Simulation summary

SCAN run on Sn₆VNb₅Y in Cmm2 (remark: doubtful: it includes the strain energy of another functional's geometry) finished: mixing enthalpy with respect to P6/mmm YNb₆Sn₆ and P6/mmm YV₆Sn₆ = 8.055 meV/atom